Calculated properties

orthorhombic Ge3SiV4Zr4 (space group Pmmn, orthorhombic) | r2SCAN | G-modulus: 81 GPa | elastic modulus (E): 205 GPa
trigonal O12TeTl4W (space group P321, trigonal) | r2SCAN+rVV10 | G-modulus: 37 GPa | elastic modulus (E): 101 GPa
hexagonal AlHfNi (space group P-62m, hexagonal) | r2SCAN | G-modulus: 80 GPa | elastic modulus (E): 205 GPa
orthorhombic AsIn3Se3 (space group Pmm2, orthorhombic) | r2SCAN+rVV10 | G-modulus: 16 GPa | elastic modulus (E): 41 GPa
triclinic Cs3La4O21PbTa5 (space group P1, triclinic) | r2SCAN | G-modulus: 22 GPa | elastic modulus (E): 55 GPa
tetragonal Li3NaO4Rb4 (space group P-42m, tetragonal) | r2SCAN | G-modulus: 18 GPa | elastic modulus (E): 43 GPa
MnFe3BAs2 (space group P42/m) | r2SCAN | G-modulus: 64 GPa | elastic modulus (E): 162 GPa
tetragonal Co8Fe (space group I4/mmm, tetragonal) | r2SCAN | G-modulus: 81 GPa | elastic modulus (E): 215 GPa
orthorhombic H2O2Zn2 (space group Pmn21, orthorhombic) | r2SCAN | G-modulus: 18 GPa | elastic modulus (E): 49 GPa
Hf5Si3B (space group P63/mcm) | r2SCAN | G-modulus: 111 GPa | elastic modulus (E): 270 GPa
orthorhombic B2Ni7Sc3 (space group Cmmm, orthorhombic) | r2SCAN | G-modulus: 63 GPa | elastic modulus (E): 168 GPa
Mn3VN4 (space group Pm-3m) | r2SCAN | G-modulus: 103 GPa | elastic modulus (E): 268 GPa